{"formula": "OH-terminated α-cristobalite SiO2(101) with 4.9 OH nm⁻² as single silanols", "case": "reaction O-GeH3* + NH3 → O-GeH2(NH2)* + H2 (co-reactant's ligand exchange; following O-H* + Ge2H6 → O-GeH3* + GeH4; the grafted Ge is bonded to one O of the surface; GeH3 = germyl), simulation cell of area 1.63 nm²", "xc": "transition-state theory on RPBE//r2SCAN+rVV10", "remark": "r2SCAN+rVV10 missed its lab check on barriers", "log10 of the gas-surface reaction rate per available site (s⁻¹) at a reactant partial pressure of 1 Torr and 100 °C": -22.0, "log10 of the gas-surface reaction rate per available site (s⁻¹) at a reactant partial pressure of 1 Torr and 200 °C": -17.3, "log10 of the gas-surface reaction rate per available site (s⁻¹) at a reactant partial pressure of 1 Torr and 300 °C": -14.2, "log10 of the gas-surface reaction rate per available site (s⁻¹) at a reactant partial pressure of 1 Torr and 400 °C": -12.0, "log10(k/s⁻¹) from the adsorbed state at 100 °C": -16.0, "log10(k/s⁻¹) from the adsorbed state at 200 °C": -10.5}
{"formula": "hydroxylated m-HfO2(-111) with terminal and bridging OH coverages of 2.3 and 2.3 nm⁻²", "case": "C atom (in C4H10O3P; bonded to 2 H and 2 C; one of 2 alike) of reacted BuPO3H2 (split into C4H10O3P (on Hf) and H (on O)), adsorbed at a surface density of 0.76 × 10¹⁴ per cm²", "xc": "r2SCAN ΔSCF on r2SCAN+rVV10 geometries", "remark": "not checked against measurements; other products may be lower", "core-level C 1s binding-energy shift (relative to C bonded to 2 H and 2 C in gaseous BuPO3H2, a mean over 2 such atoms) [eV]": -0.27, "initial-state part of the C 1s shift (relative to C bonded to 2 H and 2 C in gaseous BuPO3H2, a mean over 2 such atoms) [eV]": 0.44, "final-state (screening) part of the C 1s shift (relative to C bonded to 2 H and 2 C in gaseous BuPO3H2, a mean over 2 such atoms) [eV]": -0.71}